## OsCs₂O₂F₄ (C2/m)
DFT-PBEsol results
G_Hill: 10.27 GPa
VRH Young's modulus: 26.67 GPa
Poisson's ratio from the Hill-averaged bulk and shear moduli: 0.298
polycrystalline P-wave velocity: 2.526 km/s
transverse elastic wave velocity in the polycrystal: 1.354 km/s

## Rb2MoCl4Br2 (I4/mmm)
PET-OMat-S (machine-learned potential) results
G_Hill: 4.33 GPa
VRH Young's modulus: 11.32 GPa
single-crystal elastic constant C11: 17.98 GPa
single-crystal elastic constant C12: 5.37 GPa
single-crystal elastic constant C13: 7.55 GPa
single-crystal elastic constant C33: 12.24 GPa

## ZrNi2Hg3 (P6/mmm)
PET-OMat-S (machine-learned potential) results
G_Hill: 29.58 GPa
VRH Young's modulus: 81.52 GPa
single-crystal elastic constant C11: 142.3 GPa
single-crystal elastic constant C12: 111.3 GPa
single-crystal elastic constant C13: 81.19 GPa
single-crystal elastic constant C33: 168.6 GPa

## GaCu₅ (Cmmm)
MACE-MPA-0 (machine-learned potential) results
G_Hill: 42.93 GPa
VRH Young's modulus: 115.5 GPa
Poisson's ratio from the Hill-averaged bulk and shear moduli: 0.345
polycrystalline P-wave velocity: 4.586 km/s
transverse elastic wave velocity in the polycrystal: 2.232 km/s
elastic-constant Debye temperature TD: 322.2 K

## Ga₃BN₂P₂ (Pm)
PET-OMat-S (machine-learned potential) results
G_Hill: 80.08 GPa
VRH Young's modulus: 196.6 GPa
Poisson's ratio from the Hill-averaged bulk and shear moduli: 0.228
empirically predicted hardness HV: 12.09 GPa
polycrystalline P-wave velocity: 7.009 km/s
transverse elastic wave velocity in the polycrystal: 4.163 km/s

## Be₂Ge₂P₃As (C2)
PET-OMat-S (machine-learned potential) results
G_Hill: 57.72 GPa
VRH Young's modulus: 138.9 GPa
Poisson's ratio from the Hill-averaged bulk and shear moduli: 0.203
polycrystalline P-wave velocity: 6.428 km/s
transverse elastic wave velocity in the polycrystal: 3.923 km/s
elastic-constant Debye temperature TD: 489.2 K

## PbAg₂SiS₂Se₂ (Fmm2)
PET-OMAD-S (machine-learned potential) results
G_Hill: 14.14 GPa
VRH Young's modulus: 38.74 GPa
Poisson's ratio from the Hill-averaged bulk and shear moduli: 0.370
polycrystalline P-wave velocity: 3.433 km/s
transverse elastic wave velocity in the polycrystal: 1.560 km/s
elastic-constant Debye temperature TD: 181.4 K

## Pb₅Sn₃Rh₄ (P4̄3m)
DFT-HSE06 results
G_Hill: 25.52 GPa
VRH Young's modulus: 70.28 GPa
maximum phonon frequency at Γ (simulation cell): 159.2 cm-1
Poisson's ratio from the Hill-averaged bulk and shear moduli: 0.377
polycrystalline P-wave velocity: 3.433 km/s
transverse elastic wave velocity in the polycrystal: 1.524 km/s